Computed values

When AuMo5Ta6 in Immm is calculated with DFT-r2SCAN, the E_f is -0.2 eV atom⁻¹.

When Ba2Ga5Ge3 in Ibam is calculated with DFT-r2SCAN, the ε2^inter(3 eV) is 20 and the ε2^inter(5 eV) is 6.5.